With PET-OMat-S (machine-learned potential), we obtain for monoclinic N5 Nb4 Ti1 (space group C2/m, no. 12) a lowest Γ-point phonon frequency excluding acoustic modes (imaginary reported as negative) of 53.98 cm⁻¹. Calculations on MnFeCo6 (space group Cmmm) with MEAM (force field) yield a lowest Γ-point phonon frequency excluding acoustic modes (imaginary reported as negative) of 114.0 cm⁻¹. With GGA-PBEsol, we obtain for cubic Ag1 Cu1 Sn1 Y1 (space group F$\bar{4}$3m, no. 216) a lowest Γ-point phonon frequency excluding acoustic modes (imaginary reported as negative) of 98.92 cm⁻¹, a reflectance at 589 nm of 61.98 %, a n at 589 nm of 3.122, an imaginary part of the refractive index at 589 nm of 3.981, a n at 193 nm of 0.998 and an imaginary part of the refractive index at 193 nm of 2.086. With SevenNet-0 (machine-learned potential), we obtain for MgV3O8 (space group C2/m) a lowest Γ-point phonon frequency excluding acoustic modes (imaginary reported as negative) of -117.7 cm⁻¹. Calculations on orthorhombic Cr3 Ir13 (space group Amm2, no. 38) with PET-OMat-S (machine-learned potential) yield a lowest Γ-point phonon frequency excluding acoustic modes (imaginary reported as negative) of 82.33 cm⁻¹. Calculations on orthorhombic B1 Ga3 P4 (space group Amm2, no. 38) with MACE-MPA-0 (machine-learned potential) yield a lowest Γ-point phonon frequency excluding acoustic modes (imaginary reported as negative) of 80.24 cm⁻¹. With PET-OMat-S+D3(BJ) (machine-learned potential), we obtain for CClN (space group Pmmn) (at 4.5 GPa) a lowest Γ-point phonon frequency excluding acoustic modes (imaginary reported as negative) of 99.48 cm⁻¹. With rVV10, we obtain for orthorhombic Br3 C1 F1 (space group Pnma, no. 62) (at 4.5 GPa) a lowest Γ-point phonon frequency excluding acoustic modes (imaginary reported as negative) of 35.80 cm⁻¹.